Simulation summary

crystal & symmetry & method & remark & excess enthalpy over a mechanical mixture of Imm2 SrAg2GaSn and Imm2 SrAg2GaSi [meV atom⁻¹] \\
\hline
Sr2Ag4Ga2SnSi & C2 & r2SCAN+D3(BJ)-ATM & doubtful: the cell and its end members may not have kept one structure & -3.638 \\